Computed values

(3 2 1)-oriented vanadium surface [No. 229]
functional: r2SCAN
workfunction: 4.2 eV
experiment: V (Im-3m): work function 4.4 eV

(01-15)-oriented Ga10Pt2Ni3 surface [No. 166], ISPIN = 1
functional: r2SCAN
workfunction: 4.5 eV

NpHfC2 [R-3m], (10-14) surface
functional: r2SCAN
workfunction: 3.0 eV

(20-25)-oriented Fe6WTa6 surface [No. 166]
functional: r2SCAN
workfunction: 4.3 eV

(1 0 0)-oriented Hf3As2 surface [No. 62]
functional: r2SCAN
workfunction: 4.0 eV

YHfN2 [R-3m], (10-17) surface
functional: r2SCAN
workfunction: 2.6 eV

(0 0 1)-oriented Nb2Sr3O7 surface [No. 139]
functional: r2SCAN
workfunction: 1.8 eV

(11-22)-oriented Sn3Th2Y3 surface [No. 193]
functional: r2SCAN
workfunction: 3.4 eV

(0 1 0)-oriented cesium monoantimonide surface [No. 63]
functional: r2SCAN+rVV10
workfunction: 1.8 eV

HfTa2C2 [Fddd], (311) surface
functional: r2SCAN
workfunction: 3.6 eV

(0001)-oriented Gd2RbH2O2 surface [No. 194]
functional: r2SCAN
workfunction: 2.5 eV

(10-12)-oriented V4SiC3 surface [No. 194]
functional: r2SCAN
workfunction: 3.9 eV